Simulation summary

r²SCAN and HSE06 gives Lu5Gd3O12 in #1 a static dielectric constant κ of 13. r²SCAN gives tau-MnAl in P4/mmm (at 600 K) an ω at 50% κ_ph accumulation of 149 cm⁻¹ and an ω at 90% κ_ph accumulation of 268 cm⁻¹.